Simulation summary

monolayer HfS₂ supported by a polar CuInP₂Se₆ monolayer, HfS₂ on the polar layer's Cu-free face, √3×√3 on 1×1 cells twisted by 30°, polar layer strained to fit with its dipole pointing away from the interface / HSE06-D3(BJ) on r²SCAN+rVV10 geometries (remark: not checked against measurements) / ΔV (vacuum above minus vacuum below): -0.400 V
gaseous Mn(CO)2(PH3), name: dicarbonyl(phosphine)manganese / ωB97M-V//ωB97X-D3(BJ) (remark: not checked against measurements; spin-contaminated) / adiabatic electron affinity EA_ad: 0.74 eV
quartz-type GeO₂, Si_{Ge}–Al_{Ge} pair, charge +1, spin 1, about C1 symmetry, nucleus: O with 1 Si at 1.60 Å and 1 Ge at 1.76 Å, 4.94 Å from the atom with the most spin / r²SCAN on HSE06 geometries / nuclear quadrupole coupling constant of ¹⁷O: -5.73 MHz / Voronoi atomic spin population ρ: 0.079 electrons
SiC [P63mc], B on Si's site at the C core of the basal 90° Shockley partial, 4H polytype, Burgers vector 1/3⟨1-100⟩, line along ⟨11-20⟩, glide plane (0001), core structure: glide set, with the single-period reconstruction, one defect per 12.3 Å of line / r2SCAN meta-GGA (remark: this method missed its lab check in Si) / binding energy to the dislocation in charge state -1 (positive = attractive): 0.54 eV / binding energy to the dislocation in charge state 0 (positive = attractive): 1.37 eV
reaction Mo(N(CH3)2)4* → Mo(N(CH3)2)3* + N(CH3)2* on Mo(110) precovered with 5.7 CH3 per nm², surface cell area 1.75 nm² / harmonic transition-state theory on optB88-vdW//rev-vdW-DF2 (remark: the same calculation in rev-vdW-DF2 missed its lab check on clean surfaces' barriers; may be too fast, as any rise to the separated fragments isn't counted) / log10 of the forward rate constant in s⁻¹ at 200 °C: 7.0 / log10 of the forward rate constant in s⁻¹ at 300 °C: 7.9 / log10 of the forward rate constant in s⁻¹ at 400 °C: 8.6
ordered inverse spinel Zn₂SnO₄ [P4₁22, #91], B_{O}, lattice site 8d, neighbors Zn ×2 and Sn ×2 at avg. 2.11 Å, best-case growth for incorporation, element-referenced chemical potentials B: -2.44 eV, O: -2.81 eV / r²SCAN with HSE06 band edges (remark: a lower state may be missing; not checked against measurements) / charge-state +3 formation energy (EF at the VB maximum): -3.77 eV / formation energy with the Fermi level at midgap: 1.14 eV
monoclinic HfO₂ [P2₁/c, #14], Ta_{Hf}–In_{Hf} pair, charge +1, spin 1/2, about C1 symmetry, nucleus: In with 7 O at 2.11 to 2.37 Å, part of the defect, 2.2 Å from the atom with the most spin / PBEsol on HSE06 geometries / ¹¹⁵In nuclear quadrupole coupling constant: 92.4 MHz / Voronoi atomic spin population ρ: -0.003 electrons
oxygen vacancy near the a-Y₂O₃/a-SiO₂ interface, a-Y₂O₃ side, 0.7 Å from interface 1, local coordination 1 Si + 3 Y / TASK (remark: one site in one model; a nearby site is lower; a lower state of another sort isn't counted; the same calculation in HSE06 missed its lab check) / E(+1/0) − EV, with EV of amorphous Y₂O₃: 1.87 eV
gas-phase reaction Ta((CH₃)₃CN)(N(CH₃)₂)3 + SiH₂Cl₂ ⟶ Ta(SiH₂ClNC(CH₃)₃)(N(CH₃)₂)3Cl, an addition / ωB97M-V//ωB97X-D3(BJ) (remark: not checked against measurements) / enthalpy of the singlet transition state for step 2 of 2 relative to the separated reactants at 298 K: -6.2 kJ/mol
gaseous InCl2(NH3), name: amminedichloroindium / binary-encounter-Bethe (BEB) theory on G0W0 levels//ωB97X-D3(BJ) (remark: not checked against measurements) / σ_ion (total, electron impact, 70 eV): 14.9 Å² / σ_ion (total, electron impact, 100 eV): 14.4 Å² / σ_ion (total, electron impact, 200 eV): 11.4 Å² / σ_ion (total, electron impact, 500 eV): 6.75 Å² / σ_ion (total, electron impact, 1000 eV): 4.12 Å²
tetragonal molybdenum silicide Mo₅Si₃ [I4/mcm, #140], W₅Si₃-type phase, under pure shear stress on (110) along [001] / r2SCAN meta-GGA / lowest zone-center optical phonon frequency at 21% shear strain (negative if imaginary): 2.33 THz
amorphous Ta3N5, one H2 molecule, at one cell's lowest site, centred 2.43 Å from the nearest atom of the undisturbed glass, closest contact H to N 2.11 Å / rev-vdW-DF2 on r²SCAN+rVV10 geometries (remark: not checked against measurements; a learned potential made the glass; for the intact gas, which may also react with the glass) / binding energy of the dissolved species in the host (free gas as zero, negative if bound): 0.26 eV
tetragonal SrTiO₃, Ag_{Ti}, total spin moment of 2 μB in the -1 charge state and 1 μB in the -2 charge state / r2SCAN meta-GGA (remark: depends on the cell's size; may include a distortion of the host itself; such energies were too low in their lab check) / vertical emission energy for radiative electron capture at charge state -1: 0.23 eV / vertical optical ionization energy, electron to the conduction band, initial charge state -2: 1.98 eV / photon energy of vertical emission on hole capture at charge -2, if radiative: 0.32 eV / vertical hole photoionization energy of the defect in charge state -1: 2.07 eV
solid Y₂O₃ [Ia-3], etch reaction 1/2 Y2O3(s) + 3 HCl(g) + 2 pyridine(g) → YCl3(py)2(g) + 1.5 H2O(g) (py = pyridine) / ωB97M-V//r²SCAN+rVV10 (remark: only r2SCAN+rVV10 has a lab check's verdict) / energy change of the overall reaction per etched atom: -1.60 eV
gas-phase dissociative electron attachment e⁻ + Y(NH2)(OiPr)2 → Y(OiPr)2⁻ + NH2 / PBE0-D3(BJ)//ωB97X-D3(BJ) (remark: not checked against measurements) / thermochemical threshold Eth(0 K): 3.14 eV
HCHO* → CH₂* + O* on Ru(0001) already carrying 5.9 × 10¹⁴ Cl adatoms/cm², surface cell area 1.02 nm² / RPBE//rev-vdW-DF2 (remark: not checked against measurements) / ΔE_rxn (species adsorbed separately): -0.82 eV